[GGA-PBEsol] SrPbGeSe₄ (space group Ama2), +1.2% shear strain between [100] and [010]: onset of strong absorption (10 per μm) = 1.925 eV, reflectance at 589 nm = 38.06 %, refractive index at 589 nm = 4.083, extinction coefficient at 589 nm = 0.729, refractive index at 193 nm = 1.577, extinction coefficient at 193 nm = 2.086
[GGA-PBEsol] c-BN: onset of strong absorption (10 per μm) = 8.796 eV, reflectance at 589 nm = 13.98 %, refractive index at 589 nm = 2.194, extinction coefficient at 589 nm = 0.000, refractive index at 193 nm = 2.488, extinction coefficient at 193 nm = 0.000 [experiment: refractive index 2.12 (cubic)]
[HSE] BaZrF₆ (space group Fm3̄m), -2.25% biaxial strain in the (110) plane: onset of strong absorption (10 per μm) = 9.732 eV, reflectance at 589 nm = 2.149 %, refractive index at 589 nm = 1.343, extinction coefficient at 589 nm = 0.000, refractive index at 193 nm = 1.416, extinction coefficient at 193 nm = 0.000
[r²SCANh] MgAl₂SnO₆ (space group P3̄m1), at 1.5 GPa: onset of strong absorption (10 per μm) = 6.298 eV, reflectance at 589 nm = 7.715 %, refractive index at 589 nm = 1.768, extinction coefficient at 589 nm = 0.042, refractive index at 193 nm = 1.966, extinction coefficient at 193 nm = 0.172